First-principles data

Calculations on Cu substituting for Ni (site 2 of 2) in Ni2HfTiO6 [R3] (1 in 8) with DFT (PBE) yield a total magnetization of the cell of 15 μB and a maximum local spin moment of 1.576 μB.
With DFT (r2SCAN), we obtain for a Fe-on-Hf substitution (FeHf) in Ba1 Hf2 O6 Sr1 [Cmmm, #65] (25% Fe-doped) a total magnetization of the cell of 4 μB and a maximum local spin moment of 3.377 μB.
With LAK, we obtain for P substituting for O (next to 2 Al and 2 Lu) in LuAlO3 [R32] (4.17% P) a total magnetization of the cell of 1 μB and a maximum local spin moment of 0.285 μB.
Calculations on Hg substituting for In in InGaAl2O6 [Cm] (1 in 4) with DFT (r2SCAN) yield a total magnetization of the cell of 1 μB and a maximum local spin moment of 0.269 μB.
Calculations on N substituting for O (4-fold site) in Ba2ZrPbO6 [I4/m] (8.33% N) with rev-vdW-DF2 yield a total magnetization of the cell of 1 μB and a maximum local spin moment of 0.540 μB.
With DFT (r2SCAN), we obtain for a C-on-N substitution (CN) (next to 1 In, 2 Sc and 3 Y) in In1 N4 Sc1 Y2 [I-4m2, #119] (substitution level 1/16) (remark: doubtful) a total magnetization of the cell of 0.407 μB and a maximum local spin moment of 0.133 μB.
With WC, we obtain for a neutral Li vacancy (VLi) (site 1 of 3) in Li5 O5 Ta1 [C2/m, #12] (calculated in a cell of 33 atoms) a total magnetization of the cell of 1 μB and a maximum local spin moment of 0.129 μB.
Calculations on a Ni-on-Mn substitution (NiMn) in F2 Li3 Mn1 O2 [Cmmm, #65] (substitution level 1/4) with DFT (PBEsol) yield a total magnetization of the cell of 2.999 μB and a maximum local spin moment of 3.477 μB.
Calculations on P substituting for O in hexagonal LiO [P63/mmc] (1 in 16) with DFT (PBE) yield a total magnetization of the cell of 1 μB and a maximum local spin moment of 0.288 μB.
With DFT (PBE), we obtain for a neutral Sc interstitial (Sc_{i}) in Sc2ZnS4 thiospinel (calculated in a cell of 28 atoms) (remark: doubtful) a total magnetization of the cell of 0.226 μB and a maximum local spin moment of 0.038 μB.
With DFT (PBEsol), we obtain for P substituting for Si (site 3 of 8) in Ge3Si4 [R3m] (4.17% P) (remark: doubtful) a total magnetization of the cell of 0.228 μB and a maximum local spin moment of 0.014 μB.
With DFT (PBEsol), we obtain for a neutral Ti vacancy (VTi) in rutile titanium dioxide [P42/mnm, #136] (calculated in a cell of 24 atoms) (remark: doubtful: the moment doesn't fit the electron count, so bands are partly filled on this k-mesh) a total magnetization of the cell of 3.657 μB and a maximum local spin moment of 0.312 μB.
With WC, we obtain for a neutral O interstitial (O_{i}) in Hf1 O8 Ti2 V1 [P2/m, #10] (calculated in a cell of 24 atoms) a total magnetization of the cell of 2 μB and a maximum local spin moment of 0.932 μB.
Calculations on a neutral O vacancy (VO) (site 1 of 6) in Ba2 O9 Sr1 Ti3 [Pmm2, #25] (calculated in a cell of 30 atoms) with optB88-vdW (remark: doubtful: the moment doesn't fit the electron count, so bands are partly filled on this k-mesh) yield a total magnetization of the cell of 1.533 μB and a maximum local spin moment of 0.381 μB.
Calculations on a neutral Si vacancy (VSi) in ZnSiO3 (zinc metasilicate) [C2/m, #12] (calculated in a cell of 30 atoms) with r2SCAN+rVV10 yield a total magnetization of the cell of 4 μB and a maximum local spin moment of 0.577 μB.
Calculations on a Sn-on-In substitution (SnIn) in ordered Al0.75In0.25N [P-43m, #215] (substitution level 1/4) with mBJ (remark: doubtful) yield a total magnetization of the cell of 0.312 μB and a maximum local spin moment of 0.024 μB.
Calculations on a N-on-O substitution (NO) (site 2 of 3) in Hg1 Mg3 O6 Zn2 [C2, #5] (substitution level 1/18) with DFT (PBEsol) yield a total magnetization of the cell of 1 μB and a maximum local spin moment of 0.425 μB.
Calculations on neutral antisite Na on the Sb sublattice (NaSb) in Ag2 Na1 S4 Sb1 [I-42m, #121] (calculated in a cell of 32 atoms) with vdW-DF (remark: doubtful) yield a total magnetization of the cell of 4 μB and a maximum local spin moment of 0.509 μB.
With DFT (PBEsol), we obtain for a neutral Zr vacancy (VZr) in ordered Zr0.5Hf0.5O2 [P-4m2, #115] (calculated in a cell of 24 atoms) a total magnetization of the cell of 4 μB and a maximum local spin moment of 0.615 μB.
With DFT (PBE), we obtain for a neutral Li vacancy (5-fold site) in Li4AgF5 [C2/m] (30-atom cell) a total magnetization of the cell of 1 μB and a maximum local spin moment of 0.215 μB.
With r2SCAN+D3(BJ), we obtain for Te substituting for I in demicheleite-(I) (BiSI) [Pnma] (1 in 8) a total magnetization of the cell of 0.999 μB and a maximum local spin moment of 0.448 μB.
Calculations on a neutral Ti vacancy (VTi) in half-Heusler titanium cobalt antimonide (calculated in a cell of 24 atoms) with r2SCAN+rVV10 yield a total magnetization of the cell of 2 μB and a maximum local spin moment of 0.843 μB.
With PBE+D3(BJ), we obtain for a neutral Lu vacancy (VLu) (site 2 of 2) in Lu2O3 (lutetium oxide) [Ia-3, #206] (calculated in a cell of 40 atoms) a total magnetization of the cell of 2.992 μB and a maximum local spin moment of 0.194 μB.
Calculations on a neutral P vacancy (VP) (site 4 of 5) in Al1 Ga2 In2 P5 [Cm, #8] (calculated in a cell of 30 atoms) with DFT (PBEsol) (remark: doubtful: the moment doesn't fit the electron count, so bands are partly filled on this k-mesh) yield a total magnetization of the cell of 0.618 μB and a maximum local spin moment of 0.047 μB.
With r2SCAN+D3(BJ), we obtain for a neutral Mo vacancy (VMo) (next to 6 Se) in MoSeS (molybdenum sulfide selenide) [P-3m1, #164] (calculated in a cell of 36 atoms) (remark: doubtful: the moment doesn't fit the electron count, so bands are partly filled on this k-mesh) a total magnetization of the cell of 0.760 μB and a maximum local spin moment of 0.092 μB.
Calculations on a C-on-N substitution (CN) (site 5 of 6) in ordered Sc0.5In0.5N [Pmm2, #25] (8.33% C-doped) with DFT (r2SCAN) (remark: doubtful: the moment doesn't fit the electron count, so bands are partly filled on this k-mesh) yield a total magnetization of the cell of 0.748 μB and a maximum local spin moment of 0.210 μB.
With hybrid DFT (HSE06), we obtain for a Si-on-Ga substitution (SiGa) in Al3 As2 Ga1 P2 [Pm, #6] (substitution level 1/4) (remark: doubtful) a total magnetization of the cell of 0.000 μB and a maximum local spin moment of 0.000 μB.
With HSE03, we obtain for an O-on-P substitution (OP) (next to 2 Al and 2 Ga) in ordered Ga0.375Al0.625P [P3m1, #156] (substitution level 1/16) (remark: doubtful) a total magnetization of the cell of 0.500 μB and a maximum local spin moment of 0.084 μB.
With DFT (PBE), we obtain for In substituting for Zn in Mg3ZnO4 [P3m1] (1 in 4) (remark: doubtful) a total magnetization of the cell of 0.117 μB and a maximum local spin moment of 0.018 μB.
Calculations on an In-on-Si substitution (InSi) (6-fold site) in γ-silicon nitride [Fd-3m, #227] (substitution level 1/12) with DFT (PBE) (remark: doubtful) yield a total magnetization of the cell of 0.444 μB and a maximum local spin moment of 0.029 μB.
Calculations on a neutral Si vacancy (VSi) (site 3 of 4) in Ge1 Si2 [P-1, #2] (calculated in a cell of 24 atoms) with TPSS (remark: doubtful) yield a total magnetization of the cell of 0.111 μB and a maximum local spin moment of 0.019 μB.
With DFT (PBE), we obtain for Ta substituting for Zr in ZrO2 [P42/nmc] (12.5% Ta) a total magnetization of the cell of 0.906 μB and a maximum local spin moment of 0.292 μB.